DFT results

thermal ALD of NbSi₂ on Si-terminated NbSi₂(10-12) using NbBr₅ and then SiH₃Cl, doses: 10 Pa for 2 s then 100 Pa for 10 s, with 5 s purges | a mean-field microkinetic model on r2SCAN+rVV10//rev-vdW-DF2 (worse than guessing on published processes) (remark: this model missed its lab check; some by-products' volatility is assumed; saturation is unsure, as dense layers rebuild the surface; etching; that may be false, as this functional puts deposition too far uphill; the amount may depend on the film's assumed reach) | net Nb growth per cycle (200 °C): -1.4 atoms/nm² | net Si growth per cycle (200 °C): -2.7 atoms/nm² | net Nb growth per cycle (300 °C): -5.0 atoms/nm² | net Si growth per cycle (300 °C): -10 atoms/nm² | net Nb growth per cycle (400 °C): -5.0 atoms/nm² | net Si growth per cycle (400 °C): -10 atoms/nm²